* wurtzite-structure ZnO with 16.7% of its cation sites occupied by Mg, (0001) film at +3% biaxial strain, one quasi-random Zn40Mg8O48 cell: r²SCAN+rVV10 (remark: not checked against measurements) static dielectric constant perpendicular to c at fixed strain 8.43, static dielectric constant along c at fixed strain 9.93
* amorphous In-Ga-Zn oxide (In:Ga:Zn = 1:1:2), O atom (bonded to 1 In and 3 Zn; 2.63 Å from the defect) at an O vacancy holding one H (charge -1; as H on metal; the missing O was bonded to 2 In and 2 Zn; nearest metals Zn at 1.6 Å, In at 1.9 Å, Zn at 2.3 Å, In at 2.8 Å and Zn at 3.5 Å): r2SCAN (remark: not checked against measurements; a learned potential made the glass; metals trap two of the electrons, and in HSE06 such forms are almost never as stable as charge +1; without the cell's charged background, about 0.2 eV higher per unit of positive charge; with the core hole its sign may differ) initial-state contribution to the O 1s binding energy shift from the average over O atoms in the defect-free film 0.06 eV, defect-induced initial-state shift in the O 1s binding energy of the same atom 0.04 eV
* CH3C(O)C(CH)CH2* dissociation to CH2C(CH)C(CH2)O* + H* at the (10-11) surface of ruthenium: optB88-vdW//rev-vdW-DF2 (remark: the same calculation in rev-vdW-DF2 missed its lab check) ETS − EIS, with the adsorbed reactant as initial state 0.65 eV
* Al in Fm-3m, free-standing 1.15 nm thick (111) film, 5 atomic layers, with 7.3 F atoms/nm² adsorbed in an ordered layer on the top face: RPBE on rescaled r²SCAN geometries (remark: this method missed its lab check on elements' work functions) WF (avg. of top and bottom faces) 4.25 eV
* an isolated pair of neutral Cr and Tc atoms, lowest electronic state found, head-on collision, by centre-of-mass energy: scalar-relativistic Hartree-Fock (remark: not checked against measurements) closest-approach distance at 10 eV 1.558 angstrom, closest-approach distance at 30 eV 1.264 angstrom, closest-approach distance at 100 eV 1.005 angstrom, closest-approach distance at 300 eV 0.798 angstrom, closest-approach distance at 1000 eV 0.594 angstrom, closest-approach distance at 3000 eV 0.4109 angstrom
* clean (110) surface of tungsten, tetrakis(dimethylamido)hafnium adsorbed on a full inhibitor layer of pyrrole (bound by pyrrole → C4H4N* + ½ H2; 4.7 per nm²), less one molecule per cell,, 1.48 nm² cell, gas at 10 Pa: transition-state theory on optB88-vdW//r²SCAN+rVV10 (remark: not checked against measurements; with estimated vibrations) log10 θ_mol,eq (fractional, non-reactive) at 250 °C -3.4
* quartz (SiO2) in P3221, osmium at the silicon position (Os_Si), net spin 2 μB at charge +2 and 1 μB at charge +1: HISS (remark: the spin is unsure) generalized coordinate change ΔQ, charge states +2/+1 3.46 amu^½ Å, maximum displacement of any atom between the q = +2 and q = +1 geometries 0.36 angstrom
* the gas-phase reaction WO2(OiPr)2 → WO2(OiPr) + OiPr: ωB97M-V//PBE0-D3(BJ) (remark: not checked against measurements) bond dissociation enthalpy (BDE) at 298 K 448.7 kJ/mol, Gibbs free energy change of the reaction at 298 K and 1 bar 388 kJ/mol, Gibbs free energy change of the reaction at 500 K and 1 bar 345 kJ/mol, Gibbs free energy change of the reaction at 700 K and 1 bar 302 kJ/mol
* bare Cu(111) versus amorphous Si2N2O with 1.7 NH2, 3.4 OH and 3.4 NH per nm², initial uptake of HfCl4 after the inhibitor (dimethylamino)trimethylsilane (100 Pa; a layer with a one-molecule gap in each cell wherever it stays), precursor at 10 Pa: transition-state theory on optB88-vdW//r²SCAN+rVV10 (no better than guessing on published processes) (remark: r2SCAN+rVV10 missed its lab check on sticking probabilities; first steps on ideal surfaces, not a film's selectivity; one patch of a glass that a learned potential made; the limits are for a further step that takes 1 s or no time; the slab has a lower form; this approach missed its lab check on selectivity) lower bound on the orders of magnitude by which uptake is faster on Cu(111) than on Si2N2O at 150 °C -7.9, lower bound on the orders of magnitude by which uptake is faster on Cu(111) than on Si2N2O at 250 °C -8.9, lower bound on the orders of magnitude by which uptake is faster on Cu(111) than on Si2N2O at 350 °C -9.4, upper limit of log10 of the uptake rate on Cu(111) over that on Si2N2O at 150 °C 0.1, upper limit of log10 of the uptake rate on Cu(111) over that on Si2N2O at 250 °C 0.7, upper limit of log10 of the uptake rate on Cu(111) over that on Si2N2O at 350 °C 1.2
* Si, substitutional carbon impurity paired with a substitutional gold impurity (C_Si–Au_Si), charge 0, Cs but nearly C3v symmetry, local vibrational mode: the highest of 2: r2SCAN ¹²C→¹³C isotope shift of the harmonic frequency for the defect's C atom -20.4 cm-1, ²⁸Si→³⁰Si isotope shift of the harmonic frequency for one Si atom 1.94 Å from the defect's C -2.8 cm-1
* the gas-phase dissociation MoCl(OMe) → Mo(OMe) + Cl: CCSD(T)//ωB97X-D3(BJ) (remark: not checked against measurements) D_0 4.32 eV
* ZrN in Fm-3m, fluorine interstitial (F_i), under 1 bar each of HF and H2, if no compound forms: r²SCAN+rVV10 on rescaled r²SCAN geometries (remark: not checked against measurements) log10 of the fluorine solubility (atoms per host atom) at 100 °C -38.4, log10 of the fluorine solubility (atoms per host atom) at 400 °C -23.6, log10 of the fluorine solubility (atoms per host atom) at 800 °C -16.7
* AlN, chlorine at the nitrogen position (Cl_N), charge +2: PBEsol smallest eigenvalue of the on-site force-constant matrix of Cl 9.2 eV/Å², intermediate principal on-site spring constant k_mid of chlorine 10.7 eV/Å², on-site spring constant k_max of chlorine in the direction of greatest stiffness 10.7 eV/Å²
* (La, Ta) co-doped monoclinic Hf0.5Zr0.5O2 (P21/c) with 6.25% La and 6.25% Ta on the cation sites, clamped to the polar phase's (001) plane at -2% biaxial strain, in its own lowest orientation, one quasi-random Hf14Zr14La2Ta2O64 cell: PBEsol (remark: not checked against measurements) εr^S (static, mean) 20.2, strain-clamped static relative permittivity normal to the film, longest cell axis out of plane and unique twofold axis in plane 16.8, one third of the trace of the optical dielectric tensor 5.19, minimum principal value of the static relative permittivity tensor at fixed strain 16.6, middle principal static relative permittivity at fixed strain 20.9, largest principal static dielectric constant at fixed strain 23.1
* V2Al5Ge5 in Cmcm, r2SCAN structure, axes a < c < b: LAK + Boltzmann transport with a constant relaxation time (remark: the same calculation in r2SCAN missed its lab check on Hall coefficients for a constant mean free path; the mean Hall coefficient's sign depends on the scattering that is assumed) ordinary Hall coefficient R0 at 295 K in a weak field parallel to a (negative for electron-like carriers) 1.23 ×10⁻¹⁰ m³/C, ordinary Hall coefficient for B ∥ b and ωcτ ≪ 1 at 295 K (RH < 0 for electrons) 1.10 ×10⁻¹⁰ m³/C, ordinary Hall coefficient R0 in the low-field limit (T = 295 K, H ∥ c, negative for electrons) 6.38 ×10⁻¹⁰ m³/C, low-field ordinary Hall constant at 295 K, averaged over field directions (positive if hole-like) 2.90 ×10⁻¹⁰ m³/C
* TiSi2 in Fddd, randomly placed Ge atoms on Si sites, 2.9 per 100 lattice sites, or 4% of the Si sites: r²SCAN on PBEsol geometries N(EF) 0.35 states/(eV atom)
* interstitial S inside the layer in free-standing monolayer 1T-PtS2: rev-vdW-DF2 (remark: depends on the cell's size; the same atoms are lower as another defect; not checked against measurements) binding energy of the free neutral atom to the sheet (positive if bound) 0.00 eV
* the gas-phase dissociation Se(OH)(OMe)⁺ → Se(OMe) + OH⁺: ωB97M-V//ωB97X-D3(BJ) (remark: not checked against measurements) ΔE of dissociation at 0 K 7.37 eV
* amorphous In-Zn oxide (In:Zn = 2:1), O atom (bonded to 1 In and 3 Zn; 3.28 Å from the defect) at an O vacancy (charge 0; the missing O was bonded to 3 In; nearest metals In at 1.4 Å, In at 2.1 Å, In at 2.4 Å, In at 3.3 Å and In at 3.3 Å): LAK on r²SCAN geometries (remark: such values missed their lab check; a learned potential made the glass) nuclear quadrupole coupling constant C_Q of ¹⁷O 1.93 MHz
* aqueous species Ga(C3H4N2)(H2O)5³⁺, octahedral, singlet, ligand bound by 1 ring N, protonated at ring N; ligand, in any protonation state: pyrazole: ωB97M-V/SMD//B3LYP-D4 with no outer waters IAO partial charge of Ga 1.39 e, intrinsic atomic orbital charge on the pyrazole ligand 0.35 e, ⟨q_IAO⟩ of the H₂O ligands 0.25 e, IAO partial charge of the most positively charged hydrogen atom 0.459 e
* substitutional Cl on the O site in amorphous In-Zn-O (In:Zn = 1:2), Fermi level at the conduction band minimum, against ½Cl2 and ½O2: HSE06 (relaxed in HSE06) (remark: a learned potential made the glass; not checked against measurements) SD of E_form over sites (charge state +1) 0.42 eV
* h-BN in P63/mmc, C on B's site: DD-RSH-CAM (remark: this method missed its lab check on levels) zero-phonon transition energy for hole capture by the q = 0 defect 4.25 eV, lattice reorganization energy λ (h⁺ capture, initial q = 0) 0.48 eV, average phonon energy for hole capture in charge state 0 168 meV, Huang–Rhys factor (lower bound) for hole capture in the 0 charge state 2.9, ΔEb (classical, nonradiative hole capture, q = 0) 7.32 eV, emission maximum assuming radiative hole capture by a center of charge 0 3.77 eV
* the reaction cyclo[CCCH2CH2CCHCH2CH]* + O* → cyclo[CCCH2CH2CCCH2CH]* + OH* on Rh(211): optB88-vdW//rev-vdW-DF2 (remark: the same calculation in rev-vdW-DF2 missed its lab check) Ea relative to separately adsorbed reactants 1.42 eV
* clean monoclinic ZrO2(-111) surface, C atom (in C2H6N; bonded to 3 H and N; one of 2 alike) of the adsorbed product of the step Hf(NMe2)4 → Hf(NMe2)3* + NMe2*, coverage 0.75 per nm²: r²SCAN ΔSCF on r²SCAN+rVV10 geometries (remark: its lab check passed, but had no case like this; the product may have lower forms) C 1s binding energy (referenced to the vacuum level of the adsorbate-free surface, calibrated to one measured line) 289.78 eV
* Cu in Fm-3m, Zr on Cu's site: RPBE (remark: the same calculation in PBEsol missed its lab check) triply degenerate eigenvalue of the elastic dipole tensor (> 0 for dilatation of the crystal) 9.2 eV
* interstitial H near the interface of h-BN on monolayer MoS2, 3.6 Å into the h-BN from interface 2, bonded to 1 N at charge +1, bonded to 2 B at charge -1: HISS (remark: one site in one model; includes a wider rearrangement of the stack; not converged with the cell's size; the same calculation in HSE06 missed its lab check) effective correlation energy U_eff at charge state 0 -1.49 eV
* aqueous-phase [ZnCl3(H2O)]−, tetrahedral, singlet: B3LYP-D4/C-PCM with 12 explicit outer waters mean distance from zinc to the coordinated chlorine atoms 2.306 angstrom, average Zn–O distance to the coordinated water molecules 2.036 angstrom, H-bond count with outer waters (solute as donor) 2, total number of HBs accepted from the outer solvating waters 7
* Al(N(CH3)2)2(dmap) adsorbed on Al/Ni-terminated NiAl(110), dmap: 1-dimethylamino-2-propoxide: optB88-vdW//rev-vdW-DF2 (remark: the same calculation in rev-vdW-DF2 missed its lab check on binding energies) harmonic ΔG_ads at 200 °C, 10 Pa -0.96 eV, harmonic ΔG_ads at 300 °C, 10 Pa -0.62 eV, harmonic ΔG_ads at 400 °C, 10 Pa -0.28 eV
* Hf2Si in I4/mcm, silicon vacancy defect (Vac_Si): PBEsol + dilute-defect thermodynamics with r²SCAN vibrations (remark: the same calculation in r2SCAN missed its lab check on diffusion in compounds) log₁₀ of the thermal-equilibrium defect concentration per lattice site at 400 °C at exact stoichiometry -18.4, log10 ceq (per lattice site) at 400 °C, Hf-rich by 0.2 at.% -4.7, log10 ceq (per lattice site) at 400 °C, Si-rich by 0.2 at.% -29.0
* Mn single atom on pristine 1T-phase HfSe2 monolayer, free-standing, where it lands: r²SCAN+rVV10 (remark: this method missed its lab check) atom–sheet distance, measured from the sheet's mid-plane 2.29 angstrom
* InGaZnO4 in the amorphous phase, Ga atom (with a share of the trapped electrons; neighbours O at 1.86, 1.90 and 1.94 Å; nearest metal Ga at 2.46 Å; 5.19 Å from the defect) at an O vacancy holding one H (charge -1; as H on metal; the missing O was bonded to 2 In and 2 Zn; nearest metals In at 2.0 Å, Zn at 2.0 Å, In at 2.5 Å, Zn at 2.8 Å and Ga at 3.6 Å): LAK ΔSCF on r²SCAN geometries (remark: not checked against measurements; a learned potential made the glass; it may ionize in a larger cell; metals trap two of the electrons, and in HSE06 such forms are almost never as stable as charge +1; without the cell's charged background, about 0.2 eV higher per unit of positive charge) Ga 2p core-level shift (CLS) from the mean Ga binding energy in the pristine film -0.85 eV
* SiH3Cl on the (110) surface of molybdenum: detailed balance with unit sticking on rev-vdW-DF2 (remark: this method missed its lab check on binding energies; some starts fell apart, so it may be short-lived) base-10 logarithm of the desorption rate constant in s⁻¹ at 200 °C -10.5, base-10 logarithm of the desorption rate constant in s⁻¹ at 300 °C -5.8, base-10 logarithm of the desorption rate constant in s⁻¹ at 400 °C -2.6